## HfO₂:Al (Pca2₁, 6.25% cation-site substitution, 1.56% of O sites vacant for charge balance), Hf₃₀Al₂O₆₃ SQS supercell, one configuration, matched to the polar phase's (111) plane at +2% biaxial strain, own lowest-energy orientation
r2SCAN+rVV10 results
effective coordination number of Al: 5.1
mean bond distance of Al to its bonded neighbours: 1.912 Å
effective coordination number of Hf: 6.5
mean bond distance of Hf to its bonded neighbours: 2.125 Å
effective coordination number of O: 3.3
mean bond distance of O to its bonded neighbours: 2.111 Å